Computed values

amorphous In-Ga-Zn oxide (In:Ga:Zn = 2:3:1), Ga atom (with a share of the trapped electrons; neighbours O at 1.87, 1.89 and 1.90 Å; nearest metal Ga at 2.60 Å; 1.55 Å from the defect) at an O vacancy with one H 2.1 Å away (charge -1; as H on metal; the missing O was bonded to 1 In and 2 Ga; the metals nearest to the vacant site are Ga at 1.6 Å, Ga at 1.6 Å, In at 2.3 Å, Ga at 3.5 Å and Ga at 3.8 Å); LAK ΔSCF on r2SCAN geometries (remark: not checked against measurements; a learned potential made the glass; metals trap two of the electrons, and in HSE06 such forms are almost never as stable as charge +1; without the cell's charged background, about 0.2 eV higher per unit of positive charge); Ga 2p BE shift vs. mean Ga BE of the defect-free film -0.46 eV
cubic zinc sulfide, substitutional Ni impurity at the Zn site (Ni(Zn)), total spin moment of 2 μB in the 0 charge state and 1 μB in the -1 charge state; HISS (remark: such barriers missed their lab check, and real ones can be far lower); E_b,n (classical, CC diagram, q = 0 before capture) 1.17 eV; nonradiative electron capture barrier in the Marcus approximation, charge state 0 before capture 1.11 eV